DFT results

gas-phase dissociation Cr(CO)4(SMe2) → Cr(CO)4 + Me2S / B2GP-PLYP-D3(BJ)//ωB97X-D3(BJ) (remark: not checked against measurements) / bond dissociation energy at 0 K 1.83 eV
the gas-phase dissociation WCl5(NHtBu) → WCl5 + NHtBu / ωB97M-V//ωB97X-D3(BJ) (remark: not checked against measurements) / bond dissociation energy at 0 K 2.00 eV
gas-phase dissociation As(NEt2)2(OH) → As(NEt2)(OH) + NEt2 / B2GP-PLYP-D3(BJ)//ωB97X-D3(BJ) (remark: not checked against measurements) / bond dissociation energy at 0 K 2.52 eV
gas-phase dissociation CoCp(C2Me2)(CO) → Co(C2Me2)(CO) + Cp, C2Me2: 2-butyne / ωB97M-V//ωB97X-D3(BJ) (remark: not checked against measurements; the double hybrid and the other functionals disagree) / bond dissociation energy at 0 K 2.96 eV